[r²SCAN+D4] Be3ZnSe4 (P-43m), +1.5% (110) biaxial strain: theoretical band gap = 3.06 eV
[HSE06 hybrid DFT] Al3PSb2 (Imm2), +4.5% (001) biaxial strain: theoretical band gap = 1.29 eV
[vdW-DF2] SrYAl3Ga (R3m): theoretical band gap = 0.00 eV
[DD-RSH-CAM] BaSb2O6 (P-31m): theoretical band gap = 6.58 eV
[HSE06 hybrid DFT] Al5PSb4 (I-4), +2.4% biaxial (001) strain at constant perpendicular cell length: theoretical band gap = 1.78 eV
[CAM-B3LYP] Mg2Zn5Te7 (R3m): theoretical band gap = 4.74 eV
[HSE06 hybrid DFT] HgZn3Se2Te2 (P3m1): theoretical band gap = 0.45 eV
[DD-r²SCANH] Mg2ZnSn3O6 (Fmm2): theoretical band gap = 3.60 eV
[HSE06 hybrid DFT] δ-Pd2Al3 (P-3m1), +2% (11-20) biaxial strain: theoretical band gap = 0.00 eV
[vdW-DF-cx] Ti5Al (Cmmm): theoretical band gap = 0.00 eV
[TASK] ScInN2 (I41/amd), at 10 GPa: theoretical band gap = 2.57 eV
[HSE06 hybrid DFT] BeZn3S4 (R3m): theoretical band gap = 3.83 eV
[DD-RSH-CAM] NaLiMgTe2 (P3m1): theoretical band gap = 3.09 eV
[HSE06 hybrid DFT] Ti2Nb2C3 (I4/mmm), constrained to the Ti2W2C3 lattice: theoretical band gap = 0.00 eV
[HSE06 hybrid DFT] Sc3Pd2Mg (P4/mmm): theoretical band gap = 0.00 eV
[HISS] NbPd2Al (P4/mmm), at 8 GPa: theoretical band gap = 0.00 eV